Computed values

2×1-reconstructed Si(001) surface with its top layer of Ge, otherwise clean, reaction AsH* → As* + H* (decomposition of an adsorbed fragment; the group's H moves to a surface Ge atom that is two bonds from its site) bridging the two atoms of one dimer (Ge and Ge), 2.36 nm² cell | rev-vdW-DF2//r²SCAN+rVV10 (remark: not checked against measurements; the path was followed in a higher electronic state) | reaction energy: 0.46 eV
splitting of surface-bound COOH into surface-bound CO₂ and one hydrogen adatom on the silicon/titanium-terminated (131) face of C54 TiSi₂ (a-axis shortest, c-axis longest) | r²SCAN+rVV10//rev-vdW-DF2 (remark: not checked against measurements) | reaction energy for separately adsorbed reactants and products: -0.54 eV